Calculated properties

With DFT-r2SCAN, we obtain for Ag2 Ca2 Y1 (P4/mbm) a unscreened plasma energy of free electrons of 2.68 eV, a least unscreened plasma energy over polarisations of 2.19 eV, a lowest plasmon of 4.33 eV, a width of clear window above plasmon of 0.00 eV, a plasmonic quality −ε1/ε2 at 633 nm of 0.84 and a sunlight absorbed by an opaque piece of 33 %. Calculations on Cr1 Mo1 O6 V1 (P4$_{2}$nm) with r2SCAN+U yield a magnetisation of 0.63 T.